We ran DD-r2SCANH on ZrTiGe2O8 (Immm) and found that its calculated band gap is 3.8 eV.
We ran HSE06 on the platinum cadmium oxide Pt$_{3}$CdO$_{6}$ (Cmmm, #65) (at the lattice parameters of Pt$_{3}$ZnO$_{6}$) and found that its calculated band gap is 1.3 eV.